Computed values

r2SCAN+rVV10 gives Pd3VTe4 (P-43m) a V spin moment magnitude (with SOC) of 1.37 μB and a spin contribution to the total magnetic moment with SOC of 1.36 μB per formula unit. r2SCAN+rVV10 predicts that Ti2MoTe6 (C2/m) has a Mo spin moment magnitude (with SOC) of 1.61 μB. r2SCAN+rVV10 predicts that CsPb2PuBr8 (P2/m) has a Pu spin moment magnitude (with SOC) of 4.62 μB and a spin contribution to the total magnetic moment with SOC of 4.85 μB per formula unit. r2SCAN+U gives BiMg30VO32 (P4/mmm) a V spin moment magnitude (with SOC) of 2.23 μB. r2SCAN+rVV10 gives TlAg2TcBr8 (P-1) a Tc spin moment magnitude (with SOC) of 1.95 μB. r²SCAN predicts that CaHf2TiN4 (Imma) has a Ti spin moment magnitude (with SOC) of 0.24 μB. r²SCAN predicts that LiPuO4 (P2_1/c) has a Pu spin moment magnitude (with SOC) of 0.89 μB. r²SCAN gives Cs4NpF10 (I4/m) a Np spin moment magnitude (with SOC) of 0.89 μB. r2SCAN+U predicts that Fr2Cu3CoF12 (C2/m) has a Co spin moment magnitude (with SOC) of 3.01 μB and a spin contribution to the total magnetic moment with SOC of 2.00 μB per formula unit. r2SCAN+U predicts that BiNiO4 (I4_1md) has a Ni spin moment magnitude (with SOC) of 1.17 μB and a spin contribution to the total magnetic moment with SOC of 1.00 μB per formula unit. r²SCAN gives TlCoNpS3 (Cmcm) a Co spin moment magnitude (with SOC) of 1.92 μB and a Np spin moment magnitude (with SOC) of 2.89 μB. r2SCAN+U predicts that Li4SnVO6 (C2) has a V spin moment magnitude (with SOC) of 0.80 μB and a spin contribution to the total magnetic moment with SOC of 1.00 μB per formula unit.